compound  symmetry  case  method  remark  result
orthorhombic intermetallic YSc$_3$Ag$_6$  Amm2  -  AM05  doubtful: it includes the strain energy of another functional's geometry  formation energy from the elements -0.27 eV/atom
Ti4AlO2S  P-6m2  -  rSCAN  -  N(E) within ~0.2 eV of E$_F$ 0.585 states/eV per atom
triclinic Ca$_2$ScWS$_3$O$_3$  P1  -  PBEsol  -  bulk modulus B$_0$ 73 GPa
cubic intermetallic Dy$_2$CuAu  Fm-3m  -  HSE06  -  C$_{44}$ 42.51 GPa; largest local spin magnetic moment μ$_{spin}$ 4.925 μB; Poisson's ratio ν$_H$ in the Hill approximation 0.269; longitudinal sound velocity v$_l$ (polycrystalline) 3.537 km/s; v$_t$ (polycrystal) 1.989 km/s; Debye temperature from elastic constants 233.8 K
MgMn2Zn4O7  R3m  on the lattice of MgCd2Zn4O7  HSE03  -  magnetic moment per atom 0.71 μ_B/atom
Mg2Zn3O5  I-4m2  at 3 GPa  PBEsol  -  mean atomic volume 11.6 A^3/atom
orthorhombic intermetallic Zr$_2$AgZn  Pmm2  -  LDA  -  mean atomic volume 18.0 A^3/atom
Hf2ZnN  P63/mmc  -  r²SCAN  -  wavenumber of the lowest-lying optical phonon at the Brillouin zone centre (negative if imaginary) 47.96 cm^-1
rhombohedral H$_3$OBr  R3m  -  RPA@r²SCAN  -  formation energy from the elements -0.79 eV/atom
orthorhombic intermetallic ScTiAu$_2$  Pmma  -  SevenNet-l3i5 (machine-learned potential)  without LO-TO splitting  highest-frequency Γ mode without LO–TO splitting 194 cm^-1
tetragonal tantalum sulfide (Ta$_3$S$_2$)  I4/mmm  -  rev-vdW-DF2  -  wavenumber of the lowest-lying optical phonon at the Brillouin zone centre (negative if imaginary) 63.74 cm^-1
La2Al2Se3S  Pm  -  vdW-DF-C09  doubtful: it includes the strain energy of another functional's geometry  formation energy from the elements -1.47 eV/atom